Relaxed structures from a DFT study of interstitial H near the interface of Al2O3 on cation-terminated In0.5Ga0.5As(001)

They can include metastable forms and reference structures, such as a clean host or a free molecule. Learned potentials proposed many of the starting structures, and made any amorphous part.

A periodic cell (Al58As48Ga28H3In28O98, charge +1), relaxed in r2SCAN:
263
Lattice="11.849 0 0 0 11.7451 0 0.4268 0.5867 31.418" pbc="T T T"
In 6.527 5.654 0.019
In 0.481 0.118 0.077
Ga 9.095 3.15 0.103
O 7.902 10.616 0.148
Ga 2.68 3.319 0.247
In 11.44 6.618 0.285
In 6.149 0.072 0.479
Ga 2.919 9.168 0.859
Ga 8.993 9.288 0.868
As 4.411 4.738 1.517
As 7.677 1.815 1.669
As 10.28 4.71 1.662
As 1.717 1.665 1.831
As 1.574 7.459 1.833
As 7.56 7.468 1.751
As 10.581 10.778 1.898
As 4.444 10.616 2.01
In 0.078 3.212 3.117
In 5.956 3.27 3.083
Ga 9.055 0.364 3.232
Ga 3.138 6.073 3.19
Ga 8.913 6.067 3.245
In 6.027 8.955 3.288
In 0.118 9.108 3.324
Ga 3.039 0.337 3.401
As 1.734 4.613 4.628
As 7.68 10.522 4.621
As 4.506 1.782 4.716
As 10.355 1.825 4.719
As 7.564 4.615 4.701
As 4.379 7.569 4.736
As 10.339 7.553 4.674
As 1.731 10.527 4.803
In 6.083 0.225 6.125
In 0.144 6.102 6.105
Ga 9.004 9.052 6.125
In 0.083 0.291 6.166
Ga 3.084 3.194 6.152
Ga 8.968 3.208 6.187
In 6.024 6.118 6.178
Ga 3.076 9.051 6.231
As 1.727 1.726 7.628
As 7.647 1.691 7.642
As 4.436 4.638 7.641
As 10.387 4.657 7.612
As 1.706 7.554 7.644
As 7.645 7.602 7.621
As 4.482 10.523 7.632
As 10.355 10.514 7.61
Ga 3.092 0.235 9.067
Ga 9.011 0.219 9.097
In 6.041 3.164 9.092
In 11.967 3.178 9.099
Ga 3.082 6.09 9.094
Ga 9.035 6.128 9.059
In 11.939 9.032 9.074
In 6.06 9.056 9.116
As 7.681 4.647 10.518
As 1.707 10.501 10.513
As 4.458 1.678 10.558
As 10.393 1.672 10.566
As 1.715 4.647 10.578
As 4.469 7.537 10.552
As 10.389 7.548 10.583
As 7.668 10.502 10.599
Ga 3.055 9.003 11.935
In 6.088 0.262 12.048
Ga 3.079 3.142 11.986
Ga 9.034 3.18 11.981
In 6.122 6.109 12.017
Ga 9.021 8.999 12.041
In 11.981 11.929 12.037
In 12.003 6.112 12.084
As 4.511 4.585 13.411
As 4.426 10.447 13.359
As 1.723 1.69 13.481
As 7.688 1.775 13.497
As 10.405 4.592 13.512
As 1.751 7.616 13.544
As 10.391 10.433 13.518
As 7.696 7.54 13.569
Ga 3.203 6.076 14.829
Ga 3.101 11.887 14.812
In 5.976 9.037 14.882
Ga 9.025 11.967 14.88
In 11.933 3.076 15.005
In 6.049 3.194 14.999
Ga 9.071 6.016 15.02
In 11.944 8.996 15.088
As 4.561 1.449 16.292
As 1.922 4.527 16.254
As 7.459 10.682 16.267
As 4.561 7.433 16.41
As 1.752 10.577 16.413
As 10.393 1.524 16.497
As 7.712 4.551 16.54
As 10.456 7.394 16.605
Ga 8.86 9.119 17.449
Ga 3.131 2.842 17.604
Ga 3.024 8.859 17.626
In 0.614 5.945 17.914
In 6.586 6.5 17.862
In 0.461 0.478 18.017
Ga 8.948 2.851 17.983
In 6.186 0.478 18.179
O 1.49 7.877 18.228
O 1.632 2.162 18.558
O 7.675 8.138 18.574
O 7.876 1.57 18.924
O 4.359 3.306 18.938
O 8.957 10.324 18.926
H 9.75 3.702 19.003
O 3.819 9.637 19.044
H 5.673 9.672 19.166
O 3.393 6.025 19.481
O 4.48 0.659 19.619
O 0.69 4.717 19.69
Al 4.596 4.835 19.754
O 6.096 5.811 19.798
Al 0.873 8.355 19.758
O 6.161 10.262 19.787
O 11.345 9.367 19.943
Al 1.156 3.027 20.024
Al 7.777 9.279 19.976
O 11.717 11.82 19.973
Al 10.223 10.787 20.082
Al 4.182 10.798 20.249
Al 4.405 2.253 20.571
O 11.761 7.09 20.61
Al 8.014 1.532 20.745
O 11.489 2.578 20.814
O 6.287 2.244 20.915
O 2.227 8.348 20.881
Al 3.119 6.847 20.953
O 9.578 0.531 21.088
O 2.598 2.96 21.053
Al 0.44 5.556 21.218
O 9.239 9.521 21.225
O 7.158 8.152 21.283
O 4.751 4.048 21.363
Al 6.171 6.691 21.365
O 8.574 3.14 21.508
Al 10.831 8.434 21.452
Al 11.448 0.913 21.641
O 3.212 10.624 21.785
Al 10.301 3.338 21.941
Al 6.712 3.725 21.93
O 2.111 5.686 21.925
O 7.351 11.973 21.928
O 4.532 6.947 21.979
O 4.308 1.19 22.164
O 10.926 4.986 22.21
O 1.259 0.944 22.403
Al 3.065 4.115 22.404
O 6.908 5.462 22.405
Al 2.114 9.268 22.411
O 12.123 9.098 22.533
Al 5.988 1.128 22.633
O 9.814 7.481 22.551
Al 8.35 8.553 22.595
Al 8.954 11.553 22.826
Al 2.871 12.1 22.845
O 10.834 11.426 22.956
O 11.014 2.329 23.226
O 6.515 2.729 23.377
Al 10.258 6.078 23.522
O 1.596 3.786 23.585
O 2.847 8.12 23.583
O 4.146 4.77 23.685
O 8.56 9.993 23.674
Al 1.068 2.091 23.799
Al 3.794 6.584 23.801
Al 11.811 10.289 23.835
O 8.839 1.213 23.96
O 7.572 7.721 23.956
O 1.806 10.377 24.019
Al 7.212 6.022 24.099
O 8.926 5.227 24.263
O 6.179 0.487 24.385
O 2.809 1.315 24.363
O 11.753 6.397 24.431
Al 7.328 1.814 24.627
Al 1.182 5.14 24.726
O 5.285 6.832 24.712
Al 10.313 1.725 24.919
Al 2.414 9.008 25.058
O 12.094 1.457 25.221
Al 5.021 4.639 25.236
O 2.629 5.981 25.234
Al 8.199 8.987 25.155
O 11.026 9.613 25.245
O 6.78 4.788 25.277
O 6.373 9.587 25.408
O 9.507 7.612 25.574
Al 8.536 4.175 25.727
Al 11.415 7.813 25.717
O 10.254 3.401 25.774
Al 3.695 1.473 25.899
Al 5.42 8.185 25.881
Al 6.08 11.257 25.873
O 4.628 3.029 25.965
O 7.848 2.55 26.082
O 1.258 8.359 26.187
O 3.743 8.778 26.169
O 9.754 0.533 26.275
O 1.048 4.323 26.301
O 4.57 11.815 26.548
O 8.609 9.744 26.731
Al 10.3 10.549 26.729
Al 0.742 1.077 26.844
O 4.531 5.373 26.889
Al 2.628 5.127 27.023
O 2.396 1.509 27.132
Al 11.429 3.701 27.1
O 11.165 6.585 27.053
Al 9.4 6.675 27.07
O 6.596 7.489 27.063
O 12.101 11.204 27.073
O 6.95 12.087 27.212
O 8.738 5.068 27.267
Al 8.468 1.302 27.387
Al 2.619 8.129 27.573
Al 4.865 3.682 27.74
O 11.547 2.096 27.863
O 1.934 6.488 27.966
Al 5.614 6.351 28.109
Al 7.643 8.856 28.06
O 3.112 3.831 28.209
O 10.841 9.467 28.218
O 4.188 7.59 28.369
O 6.069 9.727 28.442
Al 5.431 12.127 28.38
O 4.923 2.111 28.471
O 8.796 2.687 28.547
O 6.274 4.635 28.464
Al 12.131 6.232 28.457
O 8.879 7.487 28.477
Al 12.231 10.433 28.627
Al 8.016 4.241 28.733
O 11.776 4.519 28.693
O 1.982 9.549 28.67
Al 3.09 1.972 28.77
O 9.256 12.065 28.821
Al 10.584 1.422 29.24
O 3.727 11.921 29.16
Al 5.2 8.578 29.423
Al 10.009 8.494 29.476
O 8.452 9.521 29.539
O 6.193 7.128 29.731
O 11.45 7.204 29.687
O 11.768 11.788 29.725
Al 3.037 10.486 29.765
Al 8.1 11.18 29.81
O 6.54 12.044 29.845
O 1.722 2.145 29.917
Al 0.649 3.556 30.036
O 8.327 4.768 30.442
O 10.899 2.697 30.568
O 4.184 9.383 30.579
H 4.13 3.258 30.677
O 1.508 4.665 31.079
O 10.476 8.828 31.192
O 2.14 10.773 31.247

A periodic cell (Al58As48Ga28H3In28O98, net moment 1 μB), relaxed in r2SCAN:
263
Lattice="11.849 0 0 0 11.7451 0 0.4268 0.5867 31.418" pbc="T T T"
In 6.538 5.63 0.022
In 0.471 0.114 0.063
Ga 9.105 3.136 0.102
O 7.889 10.597 0.133
Ga 2.672 3.311 0.242
In 11.44 6.607 0.274
In 6.144 0.064 0.458
Ga 2.921 9.172 0.862
Ga 8.986 9.278 0.854
As 4.397 4.741 1.516
As 7.662 1.812 1.66
As 10.271 4.712 1.663
As 7.548 7.468 1.749
As 1.694 1.668 1.828
As 1.561 7.467 1.829
As 10.563 10.779 1.889
As 4.438 10.631 2.009
In 0.065 3.22 3.123
In 5.939 3.27 3.08
Ga 9.036 0.367 3.227
Ga 3.12 6.082 3.19
Ga 8.899 6.074 3.246
In 6.015 8.964 3.287
In 0.098 9.114 3.32
Ga 3.022 0.349 3.397
As 1.707 4.635 4.635
As 7.653 10.541 4.626
As 4.479 1.798 4.719
As 10.326 1.839 4.715
As 7.538 4.628 4.695
As 4.351 7.591 4.732
As 10.315 7.569 4.677
As 1.704 10.546 4.795
In 6.053 0.243 6.136
In 0.114 6.123 6.121
Ga 8.977 9.073 6.13
In 11.905 0.309 6.164
Ga 3.056 3.216 6.159
Ga 8.939 3.227 6.186
In 5.993 6.135 6.172
Ga 3.045 9.078 6.23
As 7.61 1.725 7.645
As 1.687 1.753 7.627
As 4.4 4.671 7.642
As 10.342 4.682 7.619
As 1.67 7.596 7.646
As 7.6 7.629 7.613
As 10.325 10.541 7.611
As 4.437 10.554 7.641
Ga 3.046 0.273 9.085
Ga 8.979 0.253 9.096
In 6.008 3.204 9.103
In 11.925 3.202 9.106
Ga 3.042 6.131 9.097
Ga 8.983 6.164 9.065
In 6.009 9.074 9.118
In 11.91 9.076 9.094
As 7.624 4.702 10.538
As 1.658 10.556 10.546
As 4.404 1.737 10.56
As 10.348 1.704 10.575
As 1.66 4.7 10.564
As 4.419 7.57 10.569
As 10.337 7.591 10.575
As 7.62 10.535 10.573
In 6.044 0.3 12.018
Ga 3.026 3.22 11.989
Ga 8.996 3.235 11.987
Ga 3.003 9.039 11.962
Ga 8.97 9.049 12.033
In 11.927 0.24 12.09
In 6.052 6.143 12.069
In 11.932 6.143 12.086
As 4.396 10.503 13.352
As 1.657 1.813 13.482
As 7.62 1.829 13.462
As 10.357 4.63 13.537
As 4.413 4.65 13.47
As 1.658 7.653 13.543
As 10.309 10.474 13.53
As 7.669 7.579 13.572
Ga 3.067 12.003 14.747
Ga 8.971 0.324 14.872
Ga 3.038 6.11 14.9
In 6.009 9.139 14.867
In 5.954 3.182 14.995
In 11.942 3.225 15.104
Ga 9.039 6.063 15.072
In 11.793 8.953 15.112
As 1.604 10.696 16.204
As 4.483 1.473 16.329
As 4.485 7.561 16.344
As 7.426 10.814 16.323
As 10.367 1.594 16.489
As 7.648 4.516 16.509
As 1.78 4.716 16.484
As 10.329 7.427 16.729
Ga 2.894 9.05 17.407
Ga 9.351 9.72 17.41
Ga 3.065 2.915 17.624
H 6.917 8.81 17.587
In 6.334 6.347 17.761
In 0.407 0.464 18.024
Ga 8.888 2.829 18.003
O 1.529 7.996 18.155
In 6.064 0.461 18.298
In 0.444 6.196 18.26
O 7.123 8.249 18.357
O 1.611 2.13 18.571
O 7.865 1.509 18.933
O 4.346 3.34 18.938
H 9.649 3.726 19.014
O 2.83 10.016 19.089
O 8.749 10.221 19.182
O 3.427 6.048 19.502
O 4.304 0.729 19.598
Al 1.365 8.975 19.592
O 0.754 4.652 19.743
O 5.747 10.323 19.699
Al 4.601 4.837 19.794
O 6.113 5.812 19.786
Al 7.243 9.38 19.779
O 11.524 9.367 19.854
O 11.693 11.796 19.986
Al 1.166 2.977 20.052
Al 4.04 10.812 20.144
Al 10.231 10.684 20.173
O 11.819 6.99 20.473
Al 4.379 2.258 20.583
Al 8.041 1.487 20.754
O 11.489 2.534 20.817
O 6.294 2.207 20.897
Al 3.141 6.829 20.987
O 2.294 8.328 20.954
O 9.608 0.522 21.139
O 2.615 2.951 21.08
O 7.258 8.216 21.149
Al 0.494 5.536 21.231
Al 6.242 6.726 21.344
Al 11.039 8.36 21.348
O 4.778 4.03 21.378
O 9.631 9.571 21.44
O 8.589 3.115 21.5
Al 11.457 0.887 21.659
O 3.214 10.632 21.801
Al 10.321 3.309 21.939
Al 6.737 3.698 21.905
O 7.374 11.932 21.921
O 2.162 5.675 21.978
O 4.597 6.949 21.976
O 4.327 1.209 22.177
O 10.997 4.929 22.225
O 1.283 0.944 22.399
Al 3.094 4.094 22.433
O 6.96 5.45 22.35
O 9.925 7.405 22.471
Al 8.53 8.569 22.495
O 0.37 9.063 22.536
Al 2.186 9.258 22.47
Al 6.011 1.097 22.607
Al 9.009 11.506 22.819
Al 2.9 12.112 22.83
O 10.894 11.461 23.051
O 11.04 2.327 23.241
O 6.544 2.706 23.356
Al 10.314 6.04 23.484
O 1.636 3.763 23.608
O 2.917 8.111 23.635
O 4.189 4.763 23.694
O 8.571 9.977 23.677
Al 1.083 2.075 23.802
Al 3.841 6.571 23.801
O 7.625 7.699 23.815
Al 11.839 10.238 23.827
O 8.857 1.184 23.953
Al 7.303 5.997 24.037
O 1.827 10.347 24.074
O 8.982 5.184 24.232
O 6.193 0.468 24.375
O 2.828 1.299 24.366
O 11.783 6.371 24.44
Al 7.349 1.789 24.606
Al 1.213 5.12 24.732
O 5.313 6.816 24.735
Al 10.341 1.681 24.895
Al 8.194 8.944 25.097
Al 2.432 8.989 25.099
O 12.12 1.462 25.236
Al 5.068 4.657 25.24
O 6.83 4.792 25.242
O 11.044 9.558 25.24
O 2.662 5.95 25.254
O 6.375 9.546 25.391
O 9.489 7.566 25.551
Al 8.564 4.146 25.706
Al 11.428 7.775 25.705
O 10.263 3.361 25.777
Al 3.723 1.466 25.89
Al 5.42 8.161 25.899
Al 6.101 11.228 25.851
O 4.659 3.029 25.964
O 7.851 2.527 26.074
O 1.271 8.319 26.212
O 3.754 8.761 26.222
O 9.773 0.499 26.269
O 1.062 4.309 26.31
O 4.595 11.802 26.541
O 8.611 9.702 26.696
Al 10.306 10.508 26.7
Al 0.766 1.051 26.844
O 4.562 5.361 26.905
Al 2.648 5.109 27.022
O 2.421 1.493 27.127
Al 11.443 3.667 27.088
O 11.162 6.571 27.05
Al 9.397 6.653 27.055
O 6.595 7.472 27.084
O 12.12 11.176 27.062
O 6.97 12.051 27.203
O 8.75 5.04 27.254
Al 8.483 1.274 27.364
Al 2.622 8.098 27.6
Al 4.887 3.662 27.736
O 11.572 2.071 27.87
O 1.941 6.454 27.984
Al 7.648 8.837 28.035
Al 5.624 6.331 28.13
O 3.133 3.813 28.21
O 10.838 9.453 28.212
Al 12.129 6.207 28.449
O 4.187 7.558 28.41
O 6.07 9.71 28.44
Al 5.437 12.1 28.355
O 4.939 2.089 28.466
O 8.835 2.66 28.539
O 6.296 4.611 28.475
O 8.881 7.463 28.467
Al 12.228 10.417 28.621
Al 8.041 4.215 28.721
O 11.768 4.496 28.686
O 1.976 9.526 28.69
Al 3.106 1.956 28.762
O 9.253 12.043 28.815
O 3.732 11.902 29.15
Al 10.568 1.417 29.225
Al 5.209 8.564 29.434
Al 10.007 8.474 29.462
O 8.45 9.499 29.522
O 6.204 7.113 29.748
O 11.45 7.185 29.68
O 11.762 11.775 29.719
Al 3.039 10.474 29.766
Al 8.092 11.158 29.791
O 6.537 12.026 29.832
O 1.738 2.133 29.916
Al 0.652 3.536 30.021
O 8.343 4.747 30.435
O 10.906 2.678 30.571
O 4.192 9.38 30.588
H 4.139 3.249 30.69
O 1.502 4.653 31.067
O 10.468 8.811 31.183
O 2.147 10.778 31.249

A periodic cell (Al58As48Ga28H3In28O98, charge -1), relaxed in r2SCAN:
263
Lattice="11.849 0 0 0 11.7451 0 0.4268 0.5867 31.418" pbc="T T T"
In 6.553 5.606 0.027
In 0.461 0.11 0.059
Ga 9.118 3.124 0.104
O 7.891 10.596 0.125
Ga 2.674 3.292 0.231
In 11.456 6.598 0.275
In 6.15 0.066 0.449
Ga 8.991 9.274 0.838
Ga 2.923 9.176 0.871
As 4.404 4.724 1.503
As 7.671 1.806 1.657
As 10.281 4.703 1.655
As 7.559 7.458 1.732
As 1.697 1.656 1.818
As 1.573 7.461 1.828
As 10.566 10.77 1.881
As 4.451 10.63 2.005
In 0.075 3.211 3.112
In 5.946 3.263 3.073
Ga 9.046 0.358 3.218
Ga 3.137 6.071 3.176
Ga 8.908 6.067 3.232
In 6.03 8.954 3.268
In 0.104 9.107 3.312
Ga 3.028 0.343 3.384
As 1.722 4.623 4.613
As 7.669 10.526 4.603
As 4.485 1.786 4.7
As 10.34 1.829 4.7
As 7.551 4.622 4.679
As 4.369 7.581 4.711
As 10.323 7.556 4.657
As 1.715 10.539 4.779
In 6.065 0.229 6.101
Ga 3.067 3.205 6.139
In 0.126 6.109 6.092
Ga 8.99 9.061 6.112
In 11.919 0.302 6.155
Ga 8.955 3.218 6.167
In 6.009 6.13 6.158
Ga 3.064 9.069 6.206
As 1.703 1.748 7.611
As 7.618 1.709 7.6
As 4.415 4.656 7.61
As 10.364 4.669 7.592
As 1.685 7.582 7.601
As 7.618 7.622 7.597
As 4.464 10.54 7.608
As 10.338 10.526 7.586
Ga 9.004 6.146 9.04
Ga 8.983 0.245 9.059
Ga 3.079 0.263 9.052
In 6.037 3.198 9.066
In 11.935 3.192 9.098
Ga 3.05 6.117 9.054
In 6.028 9.068 9.105
In 11.941 9.064 9.056
As 4.429 1.744 10.524
As 10.334 1.697 10.533
As 1.682 4.698 10.536
As 7.65 4.68 10.504
As 4.428 7.544 10.52
As 10.38 7.569 10.534
As 1.705 10.532 10.492
As 7.636 10.534 10.555
Ga 3.033 9.008 11.928
In 6.066 0.328 12.001
Ga 3.054 3.228 11.968
Ga 8.999 3.217 11.986
In 6.046 6.108 12.012
Ga 9.016 9.027 11.98
In 11.947 11.962 11.986
In 11.958 6.127 12.082
As 4.396 10.498 13.321
As 1.644 1.789 13.371
As 7.655 1.814 13.492
As 4.457 4.63 13.471
As 10.378 4.612 13.522
As 7.7 7.518 13.483
As 1.677 7.653 13.541
As 10.361 10.477 13.454
In 6.443 9.512 14.555
Ga 3.077 0.313 14.698
Ga 9.078 0.305 14.882
Ga 3.033 6.069 14.872
In 11.959 3.136 15.027
Ga 9.042 6.053 15.044
In 5.957 3.138 15.052
In 11.791 8.984 15.075
H 5.067 8.297 15.644
As 1.62 10.695 16.173
As 4.496 1.379 16.33
As 1.827 4.588 16.382
As 7.556 10.886 16.376
As 10.48 1.565 16.497
As 7.688 4.538 16.496
As 4.307 7.39 16.613
As 10.336 7.44 16.685
Ga 2.738 9.058 17.527
Ga 3.11 2.832 17.617
Ga 8.742 9.17 17.568
In 6.516 6.426 17.815
Ga 9.137 2.967 18.018
In 0.534 0.417 18.09
In 0.44 6.027 18.056
O 1.439 7.873 18.198
O 7.299 8.232 18.377
In 6.131 0.562 18.488
O 1.604 2.177 18.581
H 10.002 4.045 18.755
O 4.354 3.313 18.943
O 8.204 1.744 19.003
O 2.559 10.001 19.151
O 8.653 10.194 19.219
O 3.483 6.054 19.512
O 4.117 0.683 19.694
O 0.759 4.737 19.749
Al 1.153 8.699 19.722
Al 4.643 4.821 19.78
O 6.151 5.805 19.805
Al 7.077 9.33 19.788
O 11.352 9.355 19.839
O 5.484 10.037 19.84
O 11.66 11.79 19.989
Al 1.163 3.042 20.054
Al 3.878 10.739 20.158
Al 10.145 10.714 20.157
Al 4.34 2.232 20.591
O 11.967 7.18 20.606
Al 8.123 1.551 20.767
O 11.496 2.569 20.818
O 6.318 2.193 20.869
Al 3.207 6.845 20.999
O 2.366 8.341 21.003
O 2.605 2.995 21.086
O 9.645 0.557 21.185
Al 0.546 5.637 21.235
O 7.252 8.216 21.207
O 4.801 4.025 21.375
Al 6.261 6.721 21.366
Al 10.972 8.463 21.426
O 8.615 3.178 21.538
O 9.588 9.709 21.558
Al 11.459 0.902 21.652
Al 10.349 3.367 21.948
Al 6.739 3.701 21.893
O 3.165 10.662 21.872
O 7.407 11.943 21.904
O 2.21 5.699 21.99
O 4.63 6.948 22.024
O 4.338 1.274 22.219
O 11.023 5.006 22.191
O 1.277 0.982 22.402
Al 3.113 4.109 22.44
O 6.981 5.446 22.365
O 9.889 7.459 22.489
Al 8.471 8.615 22.54
O 0.364 9.155 22.54
Al 2.187 9.278 22.51
Al 6.034 1.096 22.573
Al 2.906 0.425 22.822
Al 9.027 11.473 22.814
O 10.905 11.525 23.14
O 11.05 2.393 23.259
O 6.56 2.706 23.34
Al 10.328 6.078 23.475
O 1.639 3.79 23.615
O 4.196 4.771 23.704
O 2.906 8.117 23.677
Al 1.073 2.107 23.806
Al 3.836 6.578 23.803
O 8.53 9.993 23.751
O 8.859 1.184 23.945
O 7.606 7.694 23.861
Al 11.852 10.284 23.882
Al 7.358 5.978 24.033
O 9.023 5.185 24.234
O 1.809 10.342 24.159
O 6.198 0.465 24.362
O 2.815 1.328 24.373
O 11.789 6.397 24.445
Al 7.354 1.787 24.589
Al 1.211 5.13 24.744
O 5.273 6.796 24.794
Al 10.347 1.657 24.867
Al 8.175 8.936 25.142
Al 2.421 8.986 25.145
O 12.123 1.47 25.242
O 6.852 4.802 25.247
Al 5.079 4.714 25.252
O 2.662 5.943 25.282
O 11.037 9.552 25.263
O 6.355 9.539 25.43
O 9.482 7.563 25.578
Al 8.576 4.13 25.707
Al 11.423 7.78 25.731
O 10.256 3.338 25.788
Al 6.094 11.235 25.835
Al 3.725 1.491 25.882
Al 5.403 8.153 25.934
O 4.66 3.058 25.967
O 7.84 2.518 26.073
O 1.051 4.309 26.318
O 1.263 8.306 26.258
O 3.743 8.76 26.271
O 9.773 12.23 26.264
O 4.596 11.821 26.534
O 8.604 9.689 26.736
Al 10.296 10.501 26.715
Al 0.77 1.044 26.842
O 4.565 5.367 26.941
Al 2.648 5.103 27.029
O 2.423 1.494 27.127
Al 11.439 3.649 27.087
Al 9.396 6.637 27.071
O 11.159 6.555 27.06
O 6.59 7.467 27.115
O 12.12 11.172 27.073
O 6.966 12.039 27.201
Al 8.482 1.259 27.348
O 8.755 5.021 27.262
Al 2.617 8.085 27.634
Al 4.888 3.663 27.736
O 11.577 2.058 27.877
O 1.942 6.437 28.011
Al 7.647 8.816 28.065
O 3.13 3.804 28.216
Al 5.623 6.323 28.159
O 10.842 9.438 28.221
Al 5.438 12.104 28.346
O 4.183 7.55 28.449
O 4.941 2.09 28.467
O 8.847 2.637 28.543
O 6.304 4.599 28.491
Al 12.128 6.187 28.454
O 8.884 7.44 28.49
O 6.085 9.7 28.483
Al 12.225 10.412 28.63
Al 8.048 4.194 28.723
O 11.758 4.479 28.69
O 1.972 9.519 28.717
Al 3.108 1.951 28.759
O 9.25 12.018 28.8
O 3.737 11.895 29.146
Al 10.551 1.411 29.217
Al 10.017 8.457 29.471
Al 5.212 8.556 29.462
O 8.461 9.479 29.549
O 11.451 7.165 29.686
O 11.749 11.767 29.726
O 6.207 7.104 29.771
Al 3.043 10.474 29.775
Al 8.085 11.141 29.781
O 6.54 12.031 29.826
O 1.742 2.119 29.917
Al 0.652 3.519 30.015
O 8.354 4.727 30.435
O 10.907 2.661 30.573
O 4.194 9.381 30.605
H 4.145 3.233 30.682
O 1.504 4.637 31.062
O 10.492 8.807 31.187
O 2.154 10.786 31.259
